Simulation summary

formula, space group, case, method, remark, result
Sr2Pd2SiGe5, Amm2, -, r2SCAN meta-GGA, -, average volume per atom 20 Å^3/atom
(110)-oriented Ti2VSn surface, P4/mmm, 11.7 Å film, DFT-LDA, -, electronic density of states near the Fermi level (within about 0.2 eV) 1.169 states/eV per atom
Cd4HgZn3Se8, Cm, "neutral Cd vacancy (V_Cd) (site 4 of 4), 32-atom cell, from the pure elements", MS-B86bl, doubtful: it includes the strain energy of another functional's geometry, formation energy E_f 2.9 eV
CaTi2O4, Cmcm, "P incorporated on the Ti sublattice (P_Ti), 12.5% P", r2SCAN meta-GGA, -, electronic density of states near the Fermi level (within about 0.4 eV) 0.352 states/eV per atom